{"compound": "Bi16O25", "space_group": "I-42m", "method": "hybrid DFT (HSE06)", "formation energy [eV/atom]": -1.03}